Calculations on Cu$_2$FeNa$_3$O$_6$ (C2/m, no. 12) with Boltzmann equation in the hybrid HSE06 (remark: without scattering by spins) yield a highest-to-lowest directional ratio of lattice thermal conductivity κ$_l$ at 300 K obtained by solving the BTE with HSE06 of 2.17, a lattice contribution to the thermal conductivity at 300 K, minimized over direction (Boltzmann equation, HSE06 hybrid functional) of 7.06 W/(m K) and a Tr(κ$_{ph}$)/3 at 300 K at the HSE06 level of 11.92 W/(m K).
With the Bethe-Salpeter equation for an X-ray absorption spectrum (on r2SCAN's bands), we obtain for Ba$_2$F$_2$Te (I4/mmm, no. 139) a F K-edge XANES first-peak cross section (BSE) of 1.26 Mb.
Calculations on a Cu$_2$Se$_2$SiTe$_2$Zn(010) slab (P1, no. 1) with r2SCAN yield a surface formation energy of 0.40 J/m^2.
With r2SCAN, we obtain for PPb$_2$Pd$_3$ (P4$_1$32, no. 213) a net magnetic moment μ of 0.00 Bohr magnetons per atom.